At the DFT-r2SCAN level, BiCmO3 in C2/m, no. 12 shows a formation energy of -2.39 eV/atom. According to r²SCAN+rVV10, HgSe in Pm-3n has an interband ε2 (3 eV) of 4.2 and an interband ε2 (5 eV) of 2.8. At the DFT-r2SCAN level, SrMg2In9 in P4/mmm (remark: metallic, and in good metals electrons carry most of the heat) shows a bulk over shear modulus of 3.51, a longitudinal sound speed of 3.03 km/s, a transverse sound speed of 1.38 km/s, a mean sound speed of 1.55 km/s, a Debye temperature of 157 K and a minimum lattice thermal conductivity of 0.37 W/(m K). According to r²SCAN+rVV10 shifted to the HSE06 gap, C11H13BrO3 in C2 has an onset of direct absorption at 1 per μm of 5.07 eV, a calculated onset above band gap of 0.01 eV, an onset of direct absorption at 10 per μm of 5.16 eV, a direct absorption at 589 nm of 0.00 per μm and an efficiency of an ideal solar cell 0.5 μm thick by direct absorption of 0.0 %. According to DFT-r2SCAN, Ca4MgAu5 in P4/mmm has a resistivity times mean free path along worst axis of 10.8 ×10⁻¹⁶ Ω m². According to DFT-r2SCAN, LiCuZn6 in Pmm2, no. 25 has a reflectance (450 nm) of 72 %, a reflectance (550 nm) of 64 %, a reflectance (633 nm) of 52 % and a reflectance (650 nm) of 50 %. According to r²SCAN+rVV10, Cs3AcPu2Se6 in C2/m, no. 12 has a mean Bader basin volume (Cs) of 38.9 Å³, a mean Bader basin volume (Ac) of 26.0 Å³, a mean Bader basin volume (Pu) of 22.3 Å³ and a mean Bader basin volume (Se) of 39.2 Å³. According to DFT-r2SCAN, K2ZnO2 in Ibam, no. 72 has a distance to the next valence band of 0.12 eV.